## MgSn2O3 (Pnma), O vacancy, site 4c at 0.09 0.25 0.05
DD-RSH-CAM results
remark: further charges may be stable
charge-state transition level (2+/+) referenced to the VBM: 0.58 eV
charge-state transition level (2+/+) under the CBM: 1.31 eV
charge-state transition level (+/0) referenced to the VBM: 0.88 eV
charge-state transition level (+/0) under the CBM: 1.01 eV

## Bi2In2Te5 (P-3m1)
r2SCAN+rVV10 results
exfoliation energy (E$_{exf}$): 20.5 meV/Å²
exfoliation energy: 37 meV/atom
monolayer DOS at E$_{F}$: 0.52 per eV per atom
monolayer work function: 5.00 eV
vertical distance between the top and bottom atoms of a layer: 15.01 Å

## Ca5Ge3O11 (P-1), N on O's site, site 2i at 0.37 0.34 0.42
hybrid DFT (HSE06) results
charge-state transition level (+/0) referenced to the VBM: 0.21 eV
charge-state transition level (+/0) under the CBM: 4.98 eV
charge-state transition level (0/-) referenced to the VBM: 1.52 eV
charge-state transition level (0/-) under the CBM: 3.67 eV

## monoclinic Ca$_{5}$(BO$_{3}$)$_{3}$F (Cm, no. 8)
DFT (r2SCAN) results
theoretical E$_{g}$: 4.9 eV

## normal spinel magnesium thioindate, point defect Co$_\text{Mg}$
r2SCAN with HSE06 band edges results
unpaired electron number in the q = +2 state: 5
unpaired electron number in the q = +1 state: 4
unpaired electron number in the q = 0 state: 3
unpaired electron number in the q = -1 state: 2

## monoclinic Mn$_{2}$O(BO$_{3}$) (P2$_{1}$/c, no. 14), (12$\bar{1}$) face, outermost layer O, subsurface O, O and 2 O, from the bulk band edges
hybrid DFT (HSE06) results
electron affinity (EA): 3.4 eV

## cubic lithium magnesium silicide Li$_{2}$MgSi (P$\bar{4}$3m, no. 215), point defect P$_\text{Si}$, at the chemical potential limit most favorable to the defect
r2SCAN with HSE06 band edges results
defect formation energy at mid-gap: 0.69 eV

## orthorhombic Zn$_{2}$GaO$_{2}$N (Cmc2$_{1}$, no. 36), point defect S$_\text{N}$
hybrid DFT (HSE06) results
charge-state transition level (+/0) referenced to the VBM: 2.61 eV
charge-state transition level (+/0) under the CBM: 0.03 eV